VASP (PBEsol, Makov-Payne) run on complex of 3-fold coordinated O with neighboring Nb and Si in HfO₂ for Δμ(O) = −3 eV (remark: Fermi level 2 eV below the conduction edge) finished: ΔE_form = 1.62 eV
VASP (PBEsol, Makov-Payne) run on threefold F beside Ge in ZrO2 at Δμ(O) = −3 eV (remark: Fermi level 2 eV below the conduction edge) finished: ΔE_form = -0.223 eV